Calculated properties

crystal, symmetry, case, functional, remark, result
MoPt2Ag, P4/mmm, -, OFR2, -, DOS near EF (about ±0.2 eV) 0.551 states/eV per atom; mean Fermi speed 5.236 10⁵ m/s
Ti2AgPdGa2, P-6m2, -, PBEsol, -, bulk modulus 142 GPa
NaCuC2, P4/mmm, uniaxial strain ∥ [100]: -0.5%, mBEEF, -, strain energy 0.166 meV/atom; stress along the uniaxial loading direction (positive for tension) -0.495 GPa
SrCaNCl, P63mc, -, r²SCAN+D4, without LO-TO splitting, ω_max(Γ) 493 cm^-1
Cs2AgScCl6, Fm-3m, -, r2SCAN, -, wavenumber of the lowest-lying optical phonon at the Brillouin zone centre (negative if imaginary) 47.31 cm^-1; orientation-averaged phonon thermal conductivity at room temperature 0.595 W/mK; orientation-averaged phonon thermal conductivity at room temperature for isotopically pure material 0.597 W/mK
Cd3Mn3S2Se4, P-3m1, -, PBEsol+DMFT, not the ground state, highest long-lived on-site d-electron moment in the paramagnetic (PM) phase 4.418 μ_B; max. instantaneous d moment 4.468 μ_B
Au2Al, Cmc21, -, r²SCAN+SOC, -, DOS near EF (about ±0.2 eV) 0.270 states/eV per atom
Pb2LaS3, P-3m1, -, r2SCAN, -, atomic volume 27.6 Å³/atom
CsKNa2Se2, P4mm, -, PBEsol, -, bulk modulus 21 GPa
Ag2ZrCl6, R-3, -, rVV10, -, wavenumber of the lowest-lying optical phonon at the Brillouin zone centre (negative if imaginary) 27.03 cm^-1
TaRu3, I4/mmm, -, HSE06, -, DOS near EF (about ±0.2 eV) 0.744 states/eV per atom; mean Fermi speed 5.912 10⁵ m/s
Hf2MnRu, Fm-3m, -, rMS-RPBEl, -, magnetic moment 0.03 μ_B/atom
VCrIr3Mn3, P-6m2, uniaxial strain ∥ [11-20]: -2%, HISS, -, calculated VBM–CBM gap 0.00 eV
RbKAuAs, P21/m, -0.75% (010) biaxial strain, r2SCAN, doubtful, static dielectric constant κ 11.3
PoAl2S4, I4/m, -, r2SCAN, -, directionally averaged hole effective mass (harmonic mean) 0.993 m_e
Mg3HfPd4, P4/mmm, -, PBEsol, without LO-TO splitting, ω_max(Γ) 292 cm^-1